| Compound | Space group | Theory | V/N [Å^3/atom] |
|---|---|---|---|
| La₂RhAu₃Ge₄ (lanthanum rhodium gold germanide) | P4̄m2, tetragonal | DFT-r2SCAN | 20.5 |